[HSE06] wurtzite AlN, complex of Zr at the Al position and Ge at the Al position, charge -1, spin 1/2, about Cs symmetry, nucleus: Al with 4 N at 1.85 to 1.90 Å, 3.34 Å from the atom with the most spin, mean of 2 alike: quadrupole coupling eQVzz/h of ²⁷Al = -2.38 MHz, field-gradient asymmetry η = 0.74, net spin on the atom (in its Voronoi cell) = 0.007 electrons, net s spin on the atom (in its PAW sphere) = 0.002 electrons, net p spin on the atom (in its PAW sphere) = 0.003 electrons, net d spin on the atom (in its PAW sphere) = 0.001 electrons